Computed values

Task: estimate the DD-r2SCAN result for Ga on Si's site next to Ga on Si's site in diamond cubic Si (Fd-3m) (net spin 1 μB at charge -1 and 0 μB at charge -2) (remark: the pair isn't bound at some charges; such values missed their lab check).
Answer: full width at half maximum of the emission band at 0 K for hole capture at charge -2 0.15 eV

Q: What does rev-vdW-DF2 give for the NbF<sub>5</sub> adsorbate on the silicon-terminated (10-12) face of NbSi<sub>2</sub> already covered by 13.7 additional silicon atoms per square nanometer (periodic surface cell of 1.53 square nanometres) (remark: this method missed its lab check on clean surfaces; a ligand has nearly left the adsorbed molecule; the layer has a lower arrangement that the search missed)?
A: The adsorption energy, with more negative values meaning stronger binding is -0.82 eV and the ΔE<sub>ads</sub> relative to the clean surface (positive = weaker adsorption) is -0.11 eV.

Task: estimate the r2SCAN+rVV10 result for F_S in a puckered GeS single layer without substrate (remark: the same atoms are lower as another defect; such values missed their lab check).
Answer: (0/-) acceptor level above the valence band 1.28 eV, (0/-) acceptor level below the conduction band 0.70 eV and ε(0/-1) − E<sub>vac</sub> -4.05 eV

Task: estimate the optB88-vdW//rev-vdW-DF2 result for the reaction Ni(Me-amd)2(g) + Si2H6(g) → NiSi2(s) + 2 CH3NC(CH3)NCH2(g) + 4 H2(g) (Me-amd: N,N'-dimethylacetamidinate) (remark: this method missed its lab check, putting depositions too far uphill).
Answer: electronic energy change of the reaction, ΔE 0.60 eV, thermodynamic driving force as ΔG of reaction at 200 °C, each gas at 1 bar -2.12 eV, thermodynamic driving force as ΔG of reaction at 300 °C, each gas at 1 bar -2.59 eV and thermodynamic driving force as ΔG of reaction at 400 °C, each gas at 1 bar -3.07 eV